Calculated properties

Formula; Symmetry; System; Method; Remark; Result
Pd₂Cu₂InSnBi₂; P3m1; 1 + 1 superlattice; DFT-r2SCAN; -; near-Fermi-level density of states (DOS, window half-width ≈ 0.4 eV) 0.356 states/eV per atom
Bi2Se3; -; sheet, two layers, turned 180°, Se over Bi; DFT-HSE06; -; calculated minimum vertical band gap 1.011 eV
Ge₂SnSiO₈; P1; 2 + 2 superlattice; DFT-PBE; -; m_h* (harmonic average over directions) 3.734 m₀
niobium disulfide; -; sheet, two layers, turned 180°, S over a hollow; r²SCAN+rVV10; -; workfunction 6.3 eV
Cs2WBr3Cl3; R3m; 1 + 1 superlattice; DFT-PBEsol; -; calculated VBM–CBM gap 0.0 eV
In₂SeS; -; sheet, two layers, turned 180°, Se over S; PBE+D2; doubtful; VBM depth below vacuum 6.2 eV
InGaSSe; -; sheet, two layers, parallel, S over a hollow; PBE+D3(BJ); -; calculated minimum vertical band gap 1.279 eV
WSeTe; -; sheet, two layers, turned 180°, Te over Se; HSE06@PBE; -; calculated minimum vertical band gap 1.436 eV
Mo₂S₃Se; P3m1; -; PET-OMat-S+D3(BJ) (machine-learned potential); -; average volume per atom 18 Å^3/atom
HfZrSO; P3m1; 1 + 1 superlattice; MACE-MPA-0+D3(BJ) (machine-learned potential); -; ΔH_f -1.9 eV/atom
yttrium niobate; P2/c; -; RPBE; -; electron effective mass 2.01 m₀
In₂PSb; R3m; -; DFT-r2SCAN; -; average volume per atom 30 Å^3/atom
indium monotelluride; -; sheet, two layers, turned 180°, Te over In; PBE+D3(BJ); -; VBM depth below vacuum 5.1 eV
SnGeS₂Se₂; P3m1; 2 + 2 superlattice; PBE+D3(BJ); -; "Voigt–Reuss–Hill shear modulus 21.12 GPa; isotropic Young's modulus in the Voigt–Reuss–Hill (VRH) scheme 53.21 GPa; elastic stiffness constant C11 118.2 GPa; elastic stiffness constant C12 36.01 GPa; elastic stiffness constant C13 16.91 GPa; elastic stiffness constant C33 31.38 GPa"
FeWSi₂; Amm2; -; r²SCAN+rVV10; -; "near-Fermi-level density of states (DOS, window half-width ≈ 0.4 eV) 0.459 states/eV per atom; spin polarization near E_F 9.29 %; maximum site-projected spin moment 1.669 μ_B"
SbBiSeTe₂; -; sheet, two layers, turned 180°, Te over Te; DFT-HSE06; -; calculated minimum vertical band gap 1.090 eV
VSSe; -; sheet, two layers, parallel, Se over Se; PBE+D3(BJ); doubtful; workfunction 5.5 eV
magnesium iodide; -; sheet, two layers, turned 180°, I over I; r²SCAN+D3(BJ); -; VBM depth below vacuum 6.7 eV
Nb₂AsP; Pmn2₁; 2 + 2 superlattice; MACE-MPA-0 (machine-learned potential); -; B_0 194 GPa
PbSiGe2; R3m; -; PBE+D3(BJ); -; near-Fermi-level density of states (DOS, window half-width ≈ 0.4 eV) 0.161 states/eV per atom
K₂SnGeSb₂; P3m1; 1 + 1 superlattice; PET-OMAD-S (machine-learned potential); -; average volume per atom 33 Å^3/atom
vanadium ditelluride; -; sheet; DFT-PBE; -; VBM depth below vacuum 5.0 eV
K₂PtSe₂; Immm; -; DFT-PBEsol; doubtful; m_h* (harmonic average over directions) 1.578 m₀
TaS2; -; sheet, two layers, parallel, S over S; PBE+D3(BJ); -; workfunction 5.9 eV